Calculated properties

With r2SCAN+rVV10 with HSE06 band edges, we obtain for Al3Sc(111) on top of HfSiO4(101) an n-type Schottky barrier height of 3.00 eV.
With r2SCAN+rVV10, we obtain for Se(10-10) (P3_121) on top of MgO(100) (Fm-3m) a separation work of 0.32 J m-2, a minimum distance across the interface d_min of 3.00 angstrom and an interfacial dipole shift of 0.36 eV.
Calculations on MgAl2O4(111) (Fd-3m) on top of ZrCl2(0001) (R3m) with r2SCAN+rVV10 yield a separation work of 0.51 J m-2, a minimum distance across the interface d_min of 2.32 angstrom and an interfacial dipole shift of 0.53 eV.
Calculations on Te(10-10) (P3_121) grown on PtS(100) (P4_2/mmc) with r2SCAN+rVV10 with HSE06 band edges yield a VBO (Te − PtS) of 0.36 eV and a CBO (Te − PtS) of -0.80 eV.
With r2SCAN+rVV10, we obtain for P6/mmm LaZn5(0001) on Cmcm CaAg(010) a separation work of 1.99 J m-2, a minimum distance across the interface d_min of 2.70 angstrom and a contact potential difference of 1.96 eV.
Calculations on BiF3(010) (Pnma) grown on GaN(100) (F-43m) with r2SCAN+rVV10 with HSE06 band edges yield a VBO (BiF3 − GaN) of -1.72 eV.
With r2SCAN+rVV10, we obtain for TiN(001) on top of LaAlO3(11−20) an interfacial spacing d of 2.02 angstrom.
Calculations on the a-TaYO4/monolayer WSe2 interface with r2SCAN (remark: a learned potential made the glass; this method failed its lab check) yield a gate insulator density ρ_ins of 6.546 g/cm³ and a high-frequency dielectric constant of the insulator of 3.909.
Calculations on a LaRh(010) (Cmcm) contact to AgCuS(010) (Cmcm) with r2SCAN+rVV10 with HSE06 band edges (remark: this method failed a lab check: a barrier's change between two metals on one substrate) yield an n-type Schottky barrier height of 0.48 eV and a p-type Schottky barrier height of 0.65 eV.
With r2SCAN+rVV10 with HSE06 band edges, we obtain for Si3Ge(210) (P-4m2) [diamond structure (310)] grown on Al2O3(100) (C2/m) a VBO (Si3Ge − Al2O3) of 3.86 eV and a CBO (Si3Ge − Al2O3) of -1.95 eV.
Calculations on Cr on GaSb(001) with r2SCAN yield an energy per unit interface area of 1.57 J m-2.
Calculations on CaCO3(0001) (R-3c) on top of HfSe2(0001) (P-3m1) with r2SCAN+rVV10 yield a separation work of 0.21 J m-2, a minimum distance across the interface d_min of 3.02 angstrom and an interfacial dipole shift of 0.33 eV.